Task: estimate the transition-state theory on HSE06-D3(BJ)//r2SCAN+rVV10 result for RuO4 adsorbed on a full inhibitor layer of butylphosphonic acid (bound by BuPO3H2 + OH* → PC4H10O3* + H2O; 3.4 per nm²), less one molecule per cell, on amorphous SiO2 with 4.1 OH per nm² (1.45 nm² cell) (remark: not checked against measurements; one patch of a glass that a learned potential made; the slab has a lower form; with estimated vibrations).
Answer: activation energy for molecular desorption from the Arrhenius equation at 250 °C 0.57 eV, log10 of the rate coefficient for molecular desorption in s⁻¹ at 150 °C 8.5, log10 of the rate coefficient for molecular desorption in s⁻¹ at 250 °C 9.9 and log10 of the rate coefficient for molecular desorption in s⁻¹ at 350 °C 10.7